DFT results

With r2SCAN on HSE06 geometries, we obtain for gallium-site lithium (Li_{Ga}) in GaN (charge +1, spin 3/2, about Cs symmetry, nucleus: Ga with 4 N at 1.93 to 1.95 Å, 1.95 Å from the atom with the most spin, mean of 2 alike) (remark: a lower, rearranged state exists; the ground state is unsure; the isotropic part lacks core polarization; in a test radical the isotropic part was over 25% off the all-electron value) an isotropic ⁶⁹Ga hyperfine coupling a of -37.6 MHz and an axial ⁶⁹Ga hyperfine coupling b (A∥ = a + 2b) of 0.89 MHz.